First-principles data

When an Au dopant on a Si site (AuSi) (site 2 of 4) in SiO2 [P1] (site fraction 1/8) is calculated with r2SCAN, the onset of strong absorption (10 per μm) is 3.439 eV, the reflectance at 589 nm is 7.261 %, the refractive index at 589 nm is 1.734, the extinction coefficient at 589 nm is 0.062, the refractive index at 193 nm is 1.506 and the extinction coefficient at 193 nm is 0.097.
When MgAg2SnSe4 (magnesium silver tin selenide) [C2] is calculated with HSE06, the onset of strong absorption (10 per μm) is 2.351 eV, the reflectance at 589 nm is 23.97 %, the refractive index at 589 nm is 2.888, the extinction coefficient at 589 nm is 0.277, the refractive index at 193 nm is 2.484 and the extinction coefficient at 193 nm is 1.380.
When MgTeMoO6 [P21212] is calculated with DD-r2SCANH, the onset of strong absorption (10 per μm) is 4.996 eV, the reflectance at 589 nm is 12.42 %, the refractive index at 589 nm is 2.088, the extinction coefficient at 589 nm is 0.000, the refractive index at 193 nm is 2.466 and the extinction coefficient at 193 nm is 0.751.
We ran r2SCANh on Pb2MgCdSn2Se6 [C2] and found that its onset of strong absorption (10 per μm) is 1.803 eV, its reflectance at 589 nm is 43.90 %, its refractive index at 589 nm is 4.623, its extinction coefficient at 589 nm is 1.160, its refractive index at 193 nm is 1.248 and its extinction coefficient at 193 nm is 1.704.
We ran LAK on SrP3 (strontium phosphide) [C2/m] and found that its onset of strong absorption (10 per μm) is 2.230 eV, its reflectance at 589 nm is 30.36 %, its refractive index at 589 nm is 3.408, its extinction coefficient at 589 nm is 0.380, its refractive index at 193 nm is 2.184 and its extinction coefficient at 193 nm is 2.143.
We ran PBEsol on Rh2P2SeS [P21] and found that its onset of strong absorption (10 per μm) is 1.752 eV, its reflectance at 589 nm is 51.70 %, its refractive index at 589 nm is 5.471, its extinction coefficient at 589 nm is 1.853, its refractive index at 193 nm is 1.357 and its extinction coefficient at 193 nm is 2.100.
When a Se dopant on an O site (SeO) (6-fold site) in Na6S2O9 [I4/mmm] (site fraction 1/18) is calculated with r2SCAN, the onset of strong absorption (10 per μm) is 5.329 eV, the reflectance at 589 nm is 5.284 %, the refractive index at 589 nm is 1.597, the extinction coefficient at 589 nm is 0.000 and the refractive index at 193 nm is 1.826.
We ran rev-vdW-DF2 on In2AlPAs2 [Pm] and found that its onset of strong absorption (10 per μm) is 1.879 eV, its reflectance at 589 nm is 39.79 %, its refractive index at 589 nm is 4.229, its extinction coefficient at 589 nm is 0.867, its refractive index at 193 nm is 1.018 and its extinction coefficient at 193 nm is 2.432.